Computed values

LAK run on ordered TiSi0.5Ge0.5 [Amm2] finished: formation energy per atom = -0.59 eV/atom